Computed values

## rhombohedral Ag2TeCl6 (R3), R3 atomic arrangement with 33% mixed pairs
rev-vdW-DF2 results
remark: doubtful: a label or description may not fit the structure that was computed
ΔE relative to the R-3 ordered structure (67% unlike pairs): 49.26 meV per atom